Simulation summary

At the r²SCAN on r²SCAN+rVV10 geometries level, the reaction Y-O + NH3 → Y-NH2 + H-O of one molecule with one Y-O bond in amorphous Y2Si2O7 (mean over 3 typical bonds) (remark: the same calculation in r2SCAN+rVV10 missed its lab check on reaction energies; a learned potential made the glass; the search is unsure in glasses with a metal; at some sites the attacked bond doesn't fully break) shows a reaction energy (from the free gas and the empty glass, negative if favourable) of 1.84 eV.